Crystal & Space group & Case & Method & Remark & Result & experiment \\
\hline
α-quartz SiO2 & P3221 & C on O's site next to Ge on Si's site, charge -2, C1 symmetry & HSE06 at r2SCAN's lattice & - & mean separation of the defect's carbon atom from 2 neighbouring silicon atoms 1.766 Å & - \\
isolated neutral Rb–Sr atom pair & - & b = 0 trajectory on the lowest electronic state found, as a function of relative translational energy & scalar-relativistic r2SCAN & not checked against measurements & minimum internuclear distance at a collision energy of 1 eV 2.962 Å; minimum internuclear distance at a collision energy of 3 eV 2.408 Å; minimum internuclear distance at a collision energy of 10 eV 1.934 Å; minimum internuclear distance at a collision energy of 30 eV 1.563 Å; minimum internuclear distance at a collision energy of 100 eV 1.199 Å; minimum internuclear distance at a collision energy of 300 eV 0.898 Å & - \\
N on O's site in amorphous InGaZnO4 (cooled at 270 K/ps) & - & at an O site originally bonded to Ga at 1.82 Å, In at 2.14 Å, In at 2.32 Å & HSE06 (relaxed in HSE06) & a learned potential made the glass; not checked against measurements, and a related check on crystals missed; one site in one model & effective U of the defect -0.74 eV & - \\
clean Ru(0001) surface & - & TaCl5 adsorbed on a full inhibitor layer of aniline (bound by aniline → C6H6N* + ½ H2; 1.9 per nm²), less one molecule per cell,, in-plane cell area 1.57 nm² & transition-state theory on r2SCAN+rVV10 & not checked against measurements; with estimated vibrations & Arrhenius E$_a$ for molecular desorption at 400 °C 4.13 eV; lg(A/s⁻¹) for desorption of the undissociated molecule, T = 400 °C 18.0; log10 of the rate coefficient for molecular desorption in s⁻¹ at 250 °C -21.8; log10 of the rate coefficient for molecular desorption in s⁻¹ at 400 °C -12.9; log10 of the rate coefficient for molecular desorption in s⁻¹ at 550 °C -7.3 & - \\
cubic NiAl (nickel monoaluminide) & Pm$\bar{3}$m, cubic & N interstitial migration, p(N$_2$) = 1 bar, dilute-solution approximation, compound formation neglected & r2SCAN + harmonic transition-state theory & not checked against measurements & base-10 logarithm of the permeability in atoms per meter per second at 100 °C -8.9; base-10 logarithm of the permeability in atoms per meter per second at 400 °C 3.1; base-10 logarithm of the permeability in atoms per meter per second at 800 °C 8.8 & - \\
BaTl2 & P63/mmc & r2SCAN structure & PBEsol & - & specific Sharvin conductance, (0001) plane 0.0906 ×10¹⁵ S/m²; specific Sharvin conductance, (10$\bar{1}$0) plane 0.103 ×10¹⁵ S/m²; specific Sharvin conductance, (11$\bar{2}$0) plane 0.103 ×10¹⁵ S/m²; specific Sharvin conductance, (10$\bar{1}$1) plane 0.102 ×10¹⁵ S/m² & - \\
a-InZnO (In:Zn = 1:3) & - & O atom (bonded to 1 In and 3 Zn at 1.93 to 2.15 Å), melt-quench model no. 1, without defects & r2SCAN with semicore states & such values missed their lab check; a learned potential made the glass & ¹⁷O quadrupolar coupling constant C_Q 1.77 MHz & - \\
TiN(111)/orthorhombic Hf$_{0.5}$Zr$_{0.5}$O$_2$/TiN(111) stack with 5.6 additional O atoms per nm² & - & Zr atom (bonded to 6 O at 2.05 to 2.31 Å; 2.2 Å from the defect's centre; 2.8 Å into the orthorhombic Hf0.5Zr0.5O2 from the electrode's outer plane that the polarization points away from) at an O vacancy (1.3 Å outside the electrode's outer plane that the polarization points away from) in a stack & PBEsol ΔSCF on r2SCAN geometries & atoms' shifts narrowly missed their lab check; one small model of the interface; the oxide has a head-to-head domain wall; a final state screened by an electron from the metal, up to 1 eV under the poorly screened one; the oxide's binding energies are probably too high & Zr 3d core-level shift relative to the free ZrF$_4$ molecule (solid BE from E$_F$, molecular BE from E$_{vac}$) -9.23 eV & - \\
amorphous oxide with a metal composition of In:Ga:Zn = 5:1:6 & - & O atom (neighbours Zn at 1.92 Å (which has 4 O), Zn at 1.94 Å (4 O), In at 2.20 Å (4 O), In at 2.30 Å (6 O); 2.79 Å from the defect) at an O vacancy (charge +1; the missing O was bonded to 1 In, 1 Ga and 2 Zn; nearest metals Ga at 1.9 Å, In at 2.0 Å, Zn at 2.0 Å, Zn at 2.8 Å and Zn at 2.9 Å) & LAK on r2SCAN geometries & not checked against measurements; a learned potential made the glass; it may ionize in a larger cell; this form is never the stable one in HSE06 & ¹⁷O a$_{iso}$ -40.0 MHz; principal value of A(¹⁷O) with the smallest magnitude -32.2 MHz; intermediate-magnitude principal value of the ¹⁷O hyperfine tensor -32.2 MHz; oxygen-17 principal hyperfine parameter A of largest magnitude -55.5 MHz & - \\
gas-phase dissociative ionization e⁻ + AuMe(PMe3) → AuMe + PMe3⁺ + 2 e⁻ & - & - & B2GP-PLYP-D3(BJ)//ωB97X-D3(BJ) & not checked against measurements & minimum energy thermochemically required for the reaction at 0 K 9.78 eV & - \\
atomic carbon occupying a subsurface interstice of aluminum/scandium-terminated Al$_3$Sc(111) & - & C coverage of 1.1 atoms/nm², most favorable site at most 2.15 Å beneath the surface & r2SCAN+rVV10 on rescaled rev-vdW-DF2 geometries & the same calculation in rev-vdW-DF2 missed its lab check on pure metals & energy change on absorbing C from CH$_4$(g) and releasing 2 H$_2$(g) (negative if energetically favourable) 1.55 eV; energy with respect to surface-adsorbed C -0.39 eV & - \\
gaseous SiClI3⁺ & - & doublet, rearranged, cation of: chlorotriiodosilane & ωB97X-D3(BJ) & - & zero-point energy 0.139 eV; ω$_{min}$ (harmonic) 62 cm⁻¹; harmonic wavenumber of the highest-frequency mode 651 cm⁻¹ & - \\
CHNH$_2$* → CHNH* + H* on the Si/Ti-terminated C54-TiSi$_2$(131) surface (lattice parameters a < b < c) & - & - & rev-vdW-DF2 & not checked against measurements & ΔE$_r$ (each adsorbed species calculated separately) -0.08 eV & - \\
α-Al2O3 & R-3c & As on O's site, charge 0, spin 1/2, about C2 symmetry, nucleus: O with 4 Al at 1.80 to 2.17 Å, 2.82 Å from the atom with the most spin, mean of 2 alike & PBEsol on HSE06 geometries & - & ¹⁷O A$_{iso}$ -7.76 MHz; A$_{dip}$(¹⁷O) (A∥ = A$_{iso}$ + 2A_dip) -2.19 MHz; electric quadrupole interaction constant eQV_zz/h of O-17 2.12 MHz; ∫(ρ↑ − ρ↓) dV over the atom's Voronoi cell 0.013 electrons & - \\
In-doped tetragonal (P42/nmc) ZrO$_2$ with In on 6.25% of cation sites and compensating vacancies on 1.56% of O sites & - & in-plane lattice fixed to the polar phase's (111) plane at 0% biaxial strain, most stable orientation of this phase, one Zr$_{30}$In$_2$O$_{63}$ special quasirandom structure & r2SCAN & the same calculation in r2SCAN+rVV10 missed its lab check & mean static dielectric constant at fixed strain 54.7; out-of-plane static permittivity at fixed strain, fourfold axis about 55° from the film normal 55.5; lowest principal static dielectric constant at constant strain 19.0; intermediate principal static dielectric constant (strain-clamped) 69.7; maximum principal value of the clamped static dielectric tensor (constant strain) 75.6 & - \\
gaseous SbO2F⁺ & - & doublet, cation of: fluorodioxoantimony & ωB97X-D3(BJ) & - & maximum Hirshfeld spin population on a single O atom 0.98; Hirshfeld ρ$_s$(F) 0.01 & - \\
Co monomer on Ir(111) & - & - & r2SCAN+rVV10 & this method missed its lab check on metal adatoms & adsorption energy relative to the free atom (negative = bound) -4.080 eV & - \\
gas-phase ion-pair formation e⁻ + TiMeCl3 → TiCl3⁻ + CH3⁺ + e⁻ & - & - & r2SCAN-D4//ωB97X-D3(BJ) & not checked against measurements & minimum energy thermochemically required for the reaction at 0 K 10.61 eV & - \\
cubic Mo (molybdenum) & Im$\bar{3}$m, cubic & vacancy-trapped hydrogen & r2SCAN & not checked against measurements & log₁₀(N$_{vac}$/N$_{host}$) for a trapped H fraction of 0.5 at T = 100 °C -16.1; log₁₀(N$_{vac}$/N$_{host}$) for a trapped H fraction of 0.5 at T = 400 °C -9.3; log₁₀(N$_{vac}$/N$_{host}$) for a trapped H fraction of 0.5 at T = 800 °C -6.3 & - \\
AlN(0001), with NH2 on three in four of the top Al atoms and NH3 on the rest & - & reaction Ru(C6H6)(chd) → Ru(C6H6)* + chd (Ru(C6H6)(chd) = (benzene)(1,3-cyclohexadiene)ruthenium), 1.00 nm² cell & HSE06-D3(BJ)//r2SCAN+rVV10 & r2SCAN+rVV10 missed its lab check on barriers; a lower path may exist; a spin crossing wasn't calculated; the path was followed in a higher electronic state; the polar slab has an unscreened field & E$_a$ from the adsorbed state 2.61 eV; apparent activation energy relative to the separated reactants 1.94 eV & - \\
Ge(SiH$_3$)$_3$-SiH$_3$ + HO$_2$⁻ reaction in aqueous solution (Ge–Si bond oxidation, SiGe cluster model) & - & multistep oxidation in 1 M etchant with 3 extra explicit solvent waters & ωB97M-V/SMD//B3LYP-D4 & this method missed its lab check; the vibrations don't confirm a saddle & ΔG‡(TS1) vs. separated reactants (Si–O formation, 25 °C) 33.8 kJ mol⁻¹ & - \\
monoclinic ordered In$_{0.125}$Al$_{0.875}$N & Cm, monoclinic & Na at the Al position, ordered-alloy cell, site 2a, N coordination number 4, mean interatomic distance to these N atoms 1.91 Å & DD-RSH-CAM & this charge state isn't settled & d$_{min}$(Na–N), q = +4 2.18 Å; off-center distance of the Na dopant, charge state +4 0.37 Å; d$_{min}$(Na–N), q = +1 2.25 Å; off-center distance of the Na dopant, charge state +1 0.08 Å; d$_{min}$(Na–N), q = -1 2.21 Å; off-center distance of the Na dopant, charge state -1 0.02 Å & - \\
tr6-calcium disilicide & - & - & PBEsol & - & a 3.852 Å; cell length c 29.7763 Å & a = 3.855, c = 30.6 Å (C12) \\
Si0.5Ge0.5(100)-(2×1), with one F on each dimer atom & - & etch step F(g) → F (on its neighbour Si), with none of the surface's bonds parted (the first reaction of F• near the Ge-Si back bond of (*Si)2(*SiF)GeF), at a site where one Si atom starts bonded to Si at 2.35, Ge at 2.39, Ge at 2.40, Ge at 2.40 Å, 1.22 nm² cell & r2SCAN+rVV10 & not checked against measurements; its electronic state is in doubt; one random arrangement of the alloy & ΔE$_{rxn}$ (separated reactants → product) -3.61 eV & - \\
Si(111), with one H on each top Si atom & - & etch step (*Si)GeCl3 + HCl(g) → *SiH + GeCl4(g) (HCl breaking the last Ge-Si back bond), 1.15 nm² cell & r2SCAN+rVV10 & - & ΔE$_{ZPE}$, adsorbed reactant to TS -0.09 eV; ZPE(TS) − ZPE(separated reactants) -0.06 eV; zero-point energy term in the adsorption energy of the pre-reaction complex 0.03 eV; change in zero-point energy from isolated reactants to isolated products 0.04 eV & - \\
gas-phase reaction Sn(NEt2)4 + H2S → Sn(NEt2)3(SH) + HNEt2 & - & - & ωB97M-V//PBE0-D3(BJ) & not checked against measurements & enthalpy of reaction at 298 K -61.7 kJ mol⁻¹; reaction free energy at 298 K and 1 bar -79 kJ mol⁻¹; reaction free energy at 500 K and 1 bar -89 kJ mol⁻¹; reaction free energy at 700 K and 1 bar -100 kJ mol⁻¹ & - \\
OH on fluorinated m-HfO$_2$($\bar{1}$11), surface F density 18.3 × 10¹⁴ cm⁻² & - & molecular adsorption, coverage 0.76 nm⁻² & ωB97M-V//r2SCAN+rVV10 & not checked against measurements; the surface is metastable, as it has a lower form; a bond of the surface opens & energy of adsorption, negative when adsorption is favorable -0.61 eV & - \\
gas-phase reaction SnEt4 → SnEt3 + Et & - & - & a collision-limit estimate on r2SCAN-D4//PBE0-D3(BJ) & not checked against measurements & log10 of the upper-bound first-order rate constant (s⁻¹) in the high-pressure limit at 200 °C -6.0; log10 of the upper-bound first-order rate constant (s⁻¹) in the high-pressure limit at 300 °C -1.4; log10 of the upper-bound first-order rate constant (s⁻¹) in the high-pressure limit at 400 °C 1.8 & - \\
ilmenite-structured PbHfO$_3$ & - & R$\bar{3}$, stress-free & HSE06 on r2SCAN+rVV10 geometries & not checked against measurements; the ilmenite-type cell's phonons weren't tested & calculated E$_g$ 4.0 eV & - \\
gaseous Mo(NtBu)2(OH)2 & - & - & PBE0-D3(BJ) & - & central-atom-to-ligand Mo-N distance 1.726 Å; central-atom-to-ligand Mo-O distance 1.909 Å; IAO atomic charge at the Mo centre 1.56 e; net Bader charge on the Mo center 2.44 e & - \\
beta-Si3N4 & P63/m & Ti on Si's site next to interstitial H, charge +1, atom: Ti with 4 N at 1.85 to 2.00 Å and 1 H at 2.27 Å, part of the defect & r2SCAN & - & QTAIM atomic charge of Ti in the ground state 2.03 e & - \\
amorphous SiO2 with one OH group to six Si (modelled as Si36O75H6) & - & reaction Si-O + HF → Si-F + H-O of one molecule with one Si-O bond, at one 1.62 Å bond picked for a low product, with the attacked Si bonded to 4 O, and the leaving O to 2 Si at an angle of 138° to the bond & r2SCAN on r2SCAN+rVV10 geometries & the same calculation in r2SCAN+rVV10 missed its lab check on reaction energies; the glass is a bond-switching model & E(product) − E(empty glass) − E(free molecule) -0.68 eV & - \\